Simulation summary

| crystal | symmetry | system | theory | CBM effective mass [mₑ] |
|---|---|---|---|---|
| In2AlN3 | Cmc21 | -1.6% (100) biaxial strain | PBE | 0.13 |
| SnZnSi2O6 | C2/c | - | PBEsol | 1.09 |
| Cd2SnGeO6 | R3 | using the Zn2SnGeO6 cell parameters | PBE | 0.22 |
| InGaAl2O6 | Cm | [100] axis strained by -3%, remaining dimensions unchanged | PBE | 0.28 |
| Ca2Sb2Te5 | P-3m1 | - | PBE+D3(BJ) | 0.15 |
| MgAl2S2Se2 | R-3m | - | SCAN | 0.43 |
| YScIn2N4 | Cm | - | GLLB-SC | 0.19 |
| SnPbSi2O8 | Pm | - | PBEsol | 0.29 |